Calculated properties

We ran DFT-LDA on HfV (Pm3̄m) (remark: doubtful: it includes the strain energy of another functional's geometry) and found that its mixing energy relative to V and Hf in the Im3̄m structure is 219.9 meV atom⁻¹.